{"compound": "Ce2ThS3", "space_group": "P-3m1", "method": "r2SCAN", "V/N [Å^3/atom]": 24.0}
{"compound": "BaRh₂Ga₂", "space_group": "I4/mmm", "method": "r2SCAN", "V/N [Å^3/atom]": 20.3}
{"compound": "Ac4Ir2I", "space_group": "R-3m", "method": "r2SCAN+D4", "V/N [Å^3/atom]": 36.1}
{"compound": "HfTi₂N₂", "space_group": "R-3m", "method": "r2SCAN", "V/N [Å^3/atom]": 12.2}